AgInSn [Cm, monoclinic], +2% equibiaxial strain in (010) | DFT (PBE) | longest Ag–X distance (X = first-shell neighbor): 3.191 Å | perpendicular strain ε⊥ along the (010) normal: -2.706 %
C2SiN4 [Cc, monoclinic], under +0.75% shear between [010] and [001] | HSE06@PBE | calculated direct gap Eg,dir: 3.140 eV
Hf3TiN4 [Pm-3m], +1% uniaxial strain along [111] | SevenNet-l3i5 (machine-learned potential) | strain energy per atom: 0.920 meV/atom | uniaxial normal stress (compression negative): 2.634 GPa
trigonal elemental selenium [P3_221, trigonal], -0.75% axial strain in the [11-20] direction | revPBE+D3 | hole eff. mass (directional harmonic avg.): 0.306 m₀ | strain energy per atom: 0.055 meV/atom | uniaxial normal stress (compression negative): -0.124 GPa [measured: unstrained Se (trigonal, P3121): hole mass = 1.4 m_e (density-of-states)]